DFT results

4H-SiC, Si-site Mo ($\mathrm{Mo_{Si}}$), 4H polytype, charge -1, spin 3/2, on the quasi-cubic site of Si, about Cs symmetry, nucleus: Si with 4 C at 1.84 to 1.90 Å, 3.09 Å from the atom with the most spin, mean of 2 alike by DFT-HSE06 (remark: the isotropic part lacks core polarization) => isotropic hyperfine constant a(²⁹Si) -21.5 MHz, anisotropic ²⁹Si hyperfine constant b (A∥ = a + 2b) -0.77 MHz
diamond cubic Si [#227], Sn–Ni defect pair ($\mathrm{Sn_{Si}}$–$\mathrm{Ni_{i}}$), charge +1, spin 1/2, about Cs symmetry, nucleus: Si with 4 Si at 2.34 to 2.47 Å and 1 Ni at 2.37 Å, 2.37 Å from the atom with the most spin, mean of 2 alike by PBEsol on HSE06 geometries (remark: sensitive to the k-mesh; the isotropic part lacks core polarization) => isotropic hyperfine constant a(²⁹Si) 1.16 MHz, anisotropic ²⁹Si hyperfine constant b (A∥ = a + 2b) -2.08 MHz